According to r²SCAN, FePd5 [Cmmm] (face: (1 3 1)) has a γ_(131) for the most stable termination of 1.55 J m⁻² and a WF of the (131) termination with the lowest surface energy of 5.14 eV.